Relaxed structures from a DFT study of the etch step O2(g) → 2 O (each on 2 Ru) (O2 breaking its O-O bond) on bare Ru(10-10)

They can include metastable forms and reference structures, such as a clean host or a free molecule. Learned potentials proposed many of the starting structures, and made any amorphous part.

A slab (O2Ru64), relaxed in r2SCAN+rVV10 with the first 32 atoms held:
66
Lattice="10.788 0 0 -5.394 8.5036 0 0 0 25" pbc="T T F"
Ru 0 1.063 6
Ru 2.697 1.063 6
Ru 5.394 1.063 6
Ru 8.091 1.063 6
Ru -2.697 5.315 6
Ru 0 5.315 6
Ru 2.697 5.315 6
Ru 5.394 5.315 6
Ru -1.349 3.189 6.779
Ru 1.349 3.189 6.779
Ru 4.046 3.189 6.779
Ru 6.743 3.189 6.779
Ru -4.045 7.441 6.779
Ru -1.348 7.441 6.779
Ru 1.349 7.441 6.779
Ru 4.046 7.441 6.779
Ru 1.349 1.063 8.336
Ru 4.045 1.063 8.336
Ru 6.743 1.063 8.336
Ru 9.44 1.063 8.336
Ru -1.349 5.315 8.336
Ru 1.349 5.315 8.336
Ru 4.046 5.315 8.336
Ru 6.743 5.315 8.336
Ru 0 3.189 9.114
Ru 2.697 3.189 9.114
Ru 5.394 3.189 9.114
Ru 8.091 3.189 9.114
Ru -2.697 7.441 9.114
Ru 0 7.441 9.114
Ru 2.697 7.441 9.114
Ru 5.394 7.441 9.114
Ru -0.005 1.053 10.696
Ru 2.702 1.053 10.696
Ru 5.393 1.063 10.703
Ru 8.092 1.063 10.703
Ru -2.692 5.325 10.696
Ru -0.001 5.315 10.703
Ru 2.698 5.315 10.703
Ru 5.389 5.325 10.696
Ru -4.045 7.441 11.411
Ru -1.336 7.441 11.441
Ru 4.033 7.441 11.442
Ru -1.349 3.189 11.478
Ru 1.349 3.179 11.47
Ru 4.045 3.189 11.478
Ru 6.743 3.198 11.47
Ru 1.349 7.441 11.478
Ru 1.349 1.027 12.999
Ru 4.044 1.028 13.009
Ru 9.441 1.028 13.009
Ru 6.743 1.07 13.012
Ru -1.35 5.349 13.009
Ru 1.349 5.308 13.012
Ru 4.047 5.349 13.009
Ru 6.743 5.351 12.999
Ru 0.001 3.165 13.67
Ru 2.696 3.165 13.67
Ru 5.395 3.212 13.67
Ru 8.09 3.212 13.67
Ru 0.029 7.441 13.706
Ru 2.668 7.441 13.706
Ru -2.73 7.441 13.858
Ru 5.426 7.441 13.858
O -3.323 7.441 15.649
O 6.021 7.441 15.649

A slab (O2Ru64, net moment 0.3 μB), relaxed in r2SCAN+rVV10 with the first 32 atoms held:
66
Lattice="10.788 0 0 -5.394 8.5036 0 0 0 25" pbc="T T F"
Ru 0 1.063 6
Ru 2.697 1.063 6
Ru 5.394 1.063 6
Ru 8.091 1.063 6
Ru -2.697 5.315 6
Ru 0 5.315 6
Ru 2.697 5.315 6
Ru 5.394 5.315 6
Ru -1.349 3.189 6.779
Ru 1.349 3.189 6.779
Ru 4.046 3.189 6.779
Ru 6.743 3.189 6.779
Ru -4.045 7.441 6.779
Ru -1.348 7.441 6.779
Ru 1.349 7.441 6.779
Ru 4.046 7.441 6.779
Ru 1.349 1.063 8.336
Ru 4.045 1.063 8.336
Ru 6.743 1.063 8.336
Ru 9.44 1.063 8.336
Ru -1.349 5.315 8.336
Ru 1.349 5.315 8.336
Ru 4.046 5.315 8.336
Ru 6.743 5.315 8.336
Ru 0 3.189 9.114
Ru 2.697 3.189 9.114
Ru 5.394 3.189 9.114
Ru 8.091 3.189 9.114
Ru -2.697 7.441 9.114
Ru 0 7.441 9.114
Ru 2.697 7.441 9.114
Ru 5.394 7.441 9.114
Ru -0.001 1.047 10.694
Ru 2.695 1.071 10.702
Ru 5.392 1.058 10.699
Ru 8.093 1.058 10.699
Ru -2.698 5.317 10.709
Ru -0.011 5.313 10.68
Ru 2.697 5.316 10.688
Ru 5.407 5.325 10.672
Ru -4.049 7.444 11.438
Ru 4.061 7.426 11.447
Ru -1.341 3.18 11.47
Ru 1.328 3.192 11.472
Ru 4.069 3.208 11.469
Ru 6.734 3.199 11.467
Ru -1.353 7.444 11.476
Ru 1.338 7.425 11.484
Ru 1.359 1.047 13.001
Ru 9.431 1.017 12.999
Ru 4.024 1.087 13.002
Ru 6.755 1.052 13.005
Ru -1.315 5.311 13.004
Ru 1.344 5.32 13.043
Ru 6.711 5.35 12.998
Ru 4.052 5.362 13.04
Ru -0.04 3.121 13.683
Ru 2.703 3.216 13.686
Ru 5.437 3.157 13.683
Ru 8.092 3.222 13.669
Ru -2.663 7.424 13.687
Ru -0.027 7.47 13.695
Ru 2.641 7.471 13.74
Ru 5.411 7.467 13.949
O 2.703 5.092 14.545
O 5.361 7.441 15.638
